{"formula": "pre-reaction adduct of RhCl(PF3)2 and N2O on the gas-phase oxygen-transfer pathway to RhOCl(PF3)2 + N2", "case": "singlet spin state", "xc": "ωB97X-D3(BJ)", "N-O distance (bond that the reaction breaks) [Å]": 1.20, "N-O Mayer bond order (bond that the reaction breaks)": 1.43, "Rh-O distance (bond that the reaction forms) [Å]": 2.28, "Rh-O Mayer bond order (bond that the reaction forms)": 0.20}
{"formula": "transition state of the gas-phase oxygen transfer Pt(acac)2 + N2O → PtO(acac)2 + N2", "case": "singlet path; acac: acetylacetonate", "xc": "ωB97X-D3(BJ)", "N-O distance (breaking bond) [Å]": 1.66, "N-O Mayer bond order (breaking bond)": 0.51, "Pt-O distance (forming bond) [Å]": 2.17, "Pt-O Mayer bond order (forming bond)": 0.53}